Compound  Space group  Theory  Lowest optical-branch frequency at the BZ center (negative for an imaginary mode) [cm⁻¹]
Mg<sub>4</sub>IrCuIn<sub>2</sub> intermetallic  P-6m2, #187  PBEsol  62.03